Within learned potential, on a structure that it relaxed and DFT didn't, the (112) facet of Pd5DyGe (P4/mmm, no. 123) (slab: large) is found to have a MLIP adsorption energy of H (MLIP-relaxed structure, no DFT relaxation) of -0.85 eV, a MLIP adsorption energy of CO at the MLIP-relaxed geometry, without DFT relaxation of -1.55 eV and an adsorption energy difference (H minus CO) from a machine-learning interatomic potential at its own optimized geometry without DFT reoptimization of 0.70 eV.